Calculated properties

Zr on Ru's site in amorphous Ru37Ta37N26 (mean over sites) was studied in RPBE on r²SCAN geometries (remark: not checked against measurements; a learned potential made the glass; only 1 site gave a value; sites were chosen for an easy hop of the host's atom), where its binding energy of the solute–V_Ru pair at neighbouring sites (positive = bound) equals -0.28 eV.
Within r²SCAN, amorphous Ru50Ti50 with one Ru atom replaced by W (mean over sites) (remark: not checked against measurements; a learned potential made the glass; sites were chosen for an easy hop of the host's atom) is found to have a binding energy of the solute–V_Ru pair at neighbouring sites (positive = bound) of -0.13 eV and an energy barrier for hopping into an adjacent Ru vacancy of 0.69 eV.
amorphous Ru72B28 with one Ru atom replaced by Zn (mean over sites) was studied in PBEsol on r²SCAN geometries (remark: not checked against measurements; a learned potential made the glass; some hops differ from the host atom's; sites were chosen for an easy hop of the host's atom), where its binding energy of the solute–V_Ru pair at neighbouring sites (positive = bound) equals 0.24 eV.
Within PBEsol on r²SCAN geometries, amorphous Ru37Ta37N26 with one Ru atom replaced by In (mean over sites) (remark: not checked against measurements; a learned potential made the glass; only 1 site gave a value; sites were chosen for an easy hop of the host's atom) is found to have a binding energy of the solute–V_Ru pair at neighbouring sites (positive = bound) of -0.32 eV.
amorphous Ru80P20 with one Ru atom replaced by Si (mean over sites) was studied in PBEsol on r²SCAN geometries (remark: not checked against measurements; a learned potential made the glass; sites were chosen for an easy hop of the host's atom), where its binding energy of the solute–V_Ru pair at neighbouring sites (positive = bound) equals 0.18 eV and its energy barrier for hopping into an adjacent Ru vacancy equals 0.61 eV.